First-principles data

formula  case  method  remark  stable charge state across the a-InGa3Zn2O8 band gap [e]
oxygen vacancy near the a-HfO2/a-InGa3Zn2O8 interface  z = 3.4 Å into a-HfO2 (z = 0 at interface 1), bonding neighbors: 4 Hf  HISS  one site in one model; shallow levels aren't counted; a lower structure may be missing  2